the reaction CHCHCHCHC* → CHCHCHC* + CH* on Ir(111)
functional: harmonic transition-state theory on optB88-vdW//rev-vdW-DF2
remark: the same calculation in rev-vdW-DF2 missed its lab check on barriers
log₁₀ of the forward rate constant kf (s⁻¹) at 200 °C: 2.1
log₁₀ of the forward rate constant kf (s⁻¹) at 300 °C: 4.1
log₁₀ of the forward rate constant kf (s⁻¹) at 400 °C: 5.5
log10 of the reverse rate constant in s⁻¹ at 300 °C, per site at unit coverages: 3.4